First-principles data

Crystal & System & Method & Remark & Result \\
\hline
Co(0001)-supported Pt6 cluster & energetically best arrangement flat on the substrate & RPBE & - & min. d(Pt–Pt), intracluster 2.66 Å; shortest distance to a surface Co atom 2.48 Å; net Bader charge of the cluster -1.85 e; sum of the Hirshfeld spin moments of the cluster atoms 2.7 μB; cluster–support adhesion energy, E$_{adh}$ (gas-phase cluster fixed in the adsorbed geometry as reference, positive for binding) 12.49 eV \\
platinum cluster (n = 6) on a bare GaN(10$\bar{1}$0) substrate & energetically best arrangement flat on the substrate & r2SCAN+rVV10 & - & min. d(Pt–Pt), intracluster 2.51 Å; shortest distance to a surface N atom 1.94 Å; net Bader charge of the cluster -0.63 e; sum of the Hirshfeld spin moments of the cluster atoms 0.0 μB; cluster–support adhesion energy, E$_{adh}$ (gas-phase cluster fixed in the adsorbed geometry as reference, positive for binding) 11.76 eV \\
Pt 2-mer on monolayer hexagonal BN & minimum-energy piled-up or vertical arrangement & r2SCAN+rVV10 & - & min. d(Pt–Pt), intracluster 2.32 Å; shortest distance to a surface N atom 2.17 Å; net Bader charge of the cluster -0.10 e; sum of the Hirshfeld spin moments of the cluster atoms 1.9 μB; cluster–support adhesion energy, E$_{adh}$ (gas-phase cluster fixed in the adsorbed geometry as reference, positive for binding) 1.32 eV \\
Pt_6 cluster adsorbed on Pt(111) & minimum-energy piled-up or vertical arrangement & r2SCAN+rVV10 & the program warned about an electronic state & min. d(Pt–Pt), intracluster 2.52 Å; shortest distance to a surface Pt atom 2.56 Å; net Bader charge of the cluster -0.10 e; sum of the Hirshfeld spin moments of the cluster atoms 0.0 μB; cluster–support adhesion energy, E$_{adh}$ (gas-phase cluster fixed in the adsorbed geometry as reference, positive for binding) 13.26 eV \\
a 3-atom Pt cluster on bare wurtzite ZnO(10-10) & lowest flat-lying form & r2SCAN+rVV10 & the flat form isn't level & min. d(Pt–Pt), intracluster 2.41 Å; shortest distance to a surface O atom 2.07 Å; net Bader charge of the cluster -0.01 e; sum of the Hirshfeld spin moments of the cluster atoms 0.0 μB; cluster–support adhesion energy, E$_{adh}$ (gas-phase cluster fixed in the adsorbed geometry as reference, positive for binding) 5.13 eV \\
Cu(100)-supported Pt2 cluster & energetically best arrangement flat on the substrate & r2SCAN+rVV10 & - & min. d(Pt–Pt), intracluster 2.61 Å; shortest distance to a surface Cu atom 2.45 Å; net Bader charge of the cluster -0.93 e; sum of the Hirshfeld spin moments of the cluster atoms 0.0 μB; cluster–support adhesion energy, E$_{adh}$ (gas-phase cluster fixed in the adsorbed geometry as reference, positive for binding) 8.05 eV \\
Ru(0001)-supported Pt2 cluster & minimum-energy piled-up or vertical arrangement & r2SCAN+rVV10 & - & min. d(Pt–Pt), intracluster 2.31 Å; shortest distance to a surface Ru atom 2.49 Å; net Bader charge of the cluster -0.51 e; sum of the Hirshfeld spin moments of the cluster atoms 0.0 μB; cluster–support adhesion energy, E$_{adh}$ (gas-phase cluster fixed in the adsorbed geometry as reference, positive for binding) 4.85 eV \\
Pt_4/β-Si$_3$N$_4$(0001) (bare surface) & minimum-energy piled-up or vertical arrangement & r2SCAN+rVV10 & the surface is metastable, as it has a lower form & min. d(Pt–Pt), intracluster 2.53 Å; shortest distance to a surface N atom 2.01 Å; net Bader charge of the cluster -0.89 e; sum of the Hirshfeld spin moments of the cluster atoms 1.7 μB; cluster–support adhesion energy, E$_{adh}$ (gas-phase cluster fixed in the adsorbed geometry as reference, positive for binding) 11.66 eV \\
a 5-atom Pt cluster on bare WC(0001), ending in W & lowest flat-lying form & r2SCAN+rVV10 & - & min. d(Pt–Pt), intracluster 2.82 Å; shortest distance to a surface W atom 2.52 Å; net Bader charge of the cluster -3.60 e; sum of the Hirshfeld spin moments of the cluster atoms 0.0 μB; cluster–support adhesion energy, E$_{adh}$ (gas-phase cluster fixed in the adsorbed geometry as reference, positive for binding) 26.37 eV \\
platinum cluster (n = 4) on a bare MgO(100) substrate & minimum-energy piled-up or vertical arrangement & r2SCAN+rVV10 & - & min. d(Pt–Pt), intracluster 2.51 Å; shortest distance to a surface O atom 2.10 Å; net Bader charge of the cluster -0.74 e; sum of the Hirshfeld spin moments of the cluster atoms 1.8 μB; cluster–support adhesion energy, E$_{adh}$ (gas-phase cluster fixed in the adsorbed geometry as reference, positive for binding) 4.91 eV \\
Pt_2/β-Mo$_2$N(001) (bare surface) & minimum-energy piled-up or vertical arrangement & PBEsol & - & min. d(Pt–Pt), intracluster 2.33 Å; shortest distance to a surface Mo atom 2.64 Å; net Bader charge of the cluster -0.95 e; sum of the Hirshfeld spin moments of the cluster atoms 0.0 μB; cluster–support adhesion energy, E$_{adh}$ (gas-phase cluster fixed in the adsorbed geometry as reference, positive for binding) 5.93 eV \\
Pt_6 supported on CH$_3$-passivated Si(111), every top-layer Si atom capped by a single CH$_3$ & minimum-energy piled-up or vertical arrangement & r2SCAN+rVV10 & - & min. d(Pt–Pt), intracluster 2.48 Å; shortest distance to a surface H atom 1.77 Å; net Bader charge of the cluster -0.19 e; sum of the Hirshfeld spin moments of the cluster atoms 1.9 μB; cluster–support adhesion energy, E$_{adh}$ (gas-phase cluster fixed in the adsorbed geometry as reference, positive for binding) 2.27 eV \\